Calculated properties

When the band of the Hf-N stretch of NH bonded to two Hf and Mo (mixed with the antisymmetric Hf-O stretch of OH bonded to two Hf; bend of OH bonded to two Hf and Mo; one mode per cell) at the reacting site after the step N-H* + MoO2Cl2 → N-MoO2Cl* + HCl on m-HfO2(001), aminated, with bridging NH2 and bridging OH densities of 3.8 and 3.8 per nm² respectively (1.1 nm² surface cell) is calculated with rev-vdW-DF2 (remark: not checked against measurements; the product may have lower forms; less sure, as it couples to atoms that were held), the absolute IR intensity A per cell (E-field perpendicular to the surface) is 5.7 km/mol.
We ran PBEsol on HSE06 geometries on the sulfur–oxygen complex (SN–ON) in AlN (charge +1, spin 1/2, about C1 symmetry, nucleus: N with 4 Al at 1.86 to 1.90 Å, 1.86 Å from the atom with the most spin) (remark: this charge is never the stable one) and found that its ¹⁴N Fermi contact hyperfine constant is 27.2 MHz, its ¹⁴N anisotropic hyperfine constant b (A∥ = a + 2b) is 2.18 MHz, its CQ(¹⁴N) is -0.45 MHz and its atomic spin population (Voronoi partitioning) is 0.051 electrons.
We ran r²SCAN on the carbon interstitial (C_i) in the vicinity of the SiO2–4H-SiC(1-100) interface (1.0 Å into the amorphous SiO2 from interface 1, bonded to 1 C + 1 O at charge +2, bonded to 1 O at charge -2, Fermi level at the VBM of 4H-SiC, against graphite) (remark: one site in one model; includes a wider rearrangement of the stack; its rebonding leaves an atom further out short of a bond; not checked against measurements) and found that its formation energy (q = +1) is -0.27 eV, its formation energy (q = 0) is 0.88 eV, its formation energy (q = -1) is 3.21 eV and its formation energy (q = -2) is 6.21 eV.
We ran r2SCAN + a Boltzmann size-effect model on orthorhombic CoYSi2 in Cmcm (monocrystalline with (001) top facet, current flow along [100], zero surface specularity) (remark: not checked against measurements; its bulk resistivity comes from a calculation that missed its lab check) and found that its 295 K resistivity of a 5 nm-thick film is 34.9 uOhm cm, its 295 K resistivity of a 10 nm-thick film is 27.3 uOhm cm and its 295 K resistivity of a 20 nm-thick film is 23.4 uOhm cm.
We ran HSE06-D3(BJ)//r2SCAN+rVV10 on the etch step *Zn + *OH + HF(g) + HF(g) → *Zn-F + HF(g) + H2O(g) (HF turning OH into H2O, with a second HF as the proton's relay) on hydroxylated wurtzite ZnO(0001), with 5.6 bridging OH per nm² (1.08 nm² cell) (remark: the polar slab has an unscreened field; the saddle covers only a later part of the step) and found that its calculated thin-slab band gap including surface states at the transition state is 2.89 eV.
When polar orthorhombic ZrO2 (space group 29) with a cation-site Ti fraction of 12.5% (in-plane cell vectors of the polar phase's (001) plane scaled by -2% biaxial strain, own orientation of lowest energy, one special quasi-random Zr28Ti4O64 cell) is calculated with LDA (remark: not checked against measurements), the calculated energy band gap (counting any defect levels) is 3.0 eV.
When an excess V atom in non-crystalline Ta40W35Si25 (seeded in the largest open-volume sites and relaxed, site-averaged) is calculated with PBEsol on r2SCAN geometries (remark: not checked against measurements; a learned potential made the glass; the glass settled further at some sites), the solution energy relative to bulk V is 0.50 eV.
When an O atom (in a molecule with no bond to the surface; bonded to H and P; donating an H bond to O; one of 2 alike) of intact adsorbed BuPO3H2 on hydroxylated α-Al2O3(0001) surface with 15.3 bridging OH groups per nm² (adsorption density 0.73 nm⁻²) is calculated with PBEsol ΔSCF on r2SCAN+rVV10 geometries (remark: its lab check passed, but had no case like this), the O 1s core-level binding energy (CLBE, from the surface's pre-adsorption vacuum level, aligned to one measured peak) is 536.70 eV and the O 1s binding energy shift relative to the substrate peak is 2.36 eV.
We ran PBEsol on r2SCAN geometries on an excess Hf atom in non-crystalline Ru50Zr50 (seeded in the largest open-volume sites and relaxed, site-averaged) (remark: the same calculation in r2SCAN missed its lab check; a learned potential made the glass; other atoms move most in some hops; single hops understate the barrier to diffusion) and found that its activation energy of the lowest-barrier elementary jump is 1.28 eV.
We ran r2SCAN on HSE06 geometries on B on Si's site next to B on Si's site in Si2N2O in Cmc21 (charge -1, spin 1/2, about C1 symmetry, nucleus: Si with 1 O at 1.62 Å and 3 N at 1.71 to 1.79 Å, 1.79 Å from the atom with the most spin) and found that its atomic spin population (Voronoi partitioning) is 0.002 electrons.
When the aqueous equilibrium [Pt(NO3)(H2O)3]⁺ ⇌ [Pt(NO3)(OH)(H2O)2] + H⁺ (ligand, in any protonation state: nitrate) is calculated with ωB97M-V/SMD//B3LYP-D4 with 12 explicit outer waters plus a DLPNO-CCSD(T) correction found without them (remark: the same calculation in ωB97M-V/SMD missed its lab check; the method's mean absolute error on like measurements is 1.9 log units), the acid dissociation constant (pKa) at 25 °C is 0.7.
When SiH3CH3* → SiH2CH3* + H* on the Ni-terminated (100) surface of δ-Ni2Si (b < a < c setting) with 2.9 PF3/nm² preadsorbed (supercell area of 1.05 nm²) is calculated with r2SCAN+rVV10//rev-vdW-DF2 (remark: not checked against measurements; it may split as it lands; the layer rearranges into a higher form than its reference, and a lower one may exist), the ΔE_rxn (species adsorbed separately) is -0.57 eV.
We ran r²SCAN on anatase-phase TiO2 (space group I41/amd) with 6.25% of the Ti atoms replaced by W (1.8×10²¹ cm⁻³) (periodic dopants in charge state q = 0, undoped lattice parameters from r2SCAN, w/o SOC) (remark: not checked against measurements) and found that its change in VBM energy due to doping, with the host atom cores as reference is -0.171 eV, its unfolded spectral weight of the valence band maximum is 98 %, its VBM weight on W is 0.2 %, its difference in valence band edge energy between spin channels (minority minus majority) is 0.000 eV, its ΔEC on doping (host-core aligned) is -0.127 eV and its retained spectral weight at the conduction band minimum (CBM) is 61 %.
We ran BEEF-vdW on rescaled rev-vdW-DF2 geometries on N migration toward the interior of ruthenium at its stepped (10-15) surface (initial state: most stable subsurface site down to 2.15 Å, final state: most stable site 2.15–4.3 Å deep, moving atom: the most weakly adsorbed of 5 N per cell (4.9 nm⁻²), others remain adsorbed) (remark: not checked against measurements; not the effective barrier, as the route passes a lower minimum that would trap the atom) and found that its energy of the saddle point relative to the starting site, without zero-point energy is 2.29 eV.
We ran LC-ωPBE-D3(BJ)/SMD//B3LYP-D4 on hydrolytic cleavage of the silicon–oxygen bond of the SiO2 model compound Si(OH)2F-OSi(OH)3 by H2O in an aqueous medium (no additional explicit waters, 1 M etchant, associative pathway) (remark: this method missed its lab check) and found that its Δ‡G at 25 °C (greatest increase from the reactants or any preceding local minimum) is 132.0 kJ mol⁻¹ and its per-bond log10 TST rate (rate in s⁻¹) in water alone at T = 25 °C is -10.3.
When GaSb (space group F-43m) doped with 2.7×10²⁰ cm⁻³ Be occupying 1.56% of the Ga sublattice (periodically repeated neutral impurity, at the pure host's r2SCAN+rVV10 lattice constants, SOC not included) is calculated with LAK on r2SCAN geometries (remark: not checked against measurements), the hole Fermi energy Ev − EF of the undoped host at equal hole density in the rigid-band approximation is 0.164 eV and the density of states at the Fermi energy for a rigid-band model of the pristine host with equal hole density is 2.6e+21 per eV per cm³.